Calculations on the gas-phase ligand-exchange reaction TaF5 + In(CH3)3 → Ta(CH3)F4 + In(CH3)2F with ωB97X-D3(BJ) yield a length of the newly formed Ta–C bond in the first product of 2.12 Å, a Ta-C Mayer BO (bond formed, product 1) of 1.10, a Hirshfeld partial charge on the Ta atom of the first product of 0.94 e, a r_In–F (new bond in product 2) of 1.98 Å, a second-product Mayer bond order for the newly created In–F bond of 0.78 and a Hirshfeld charge on In in the second product of 0.68 e.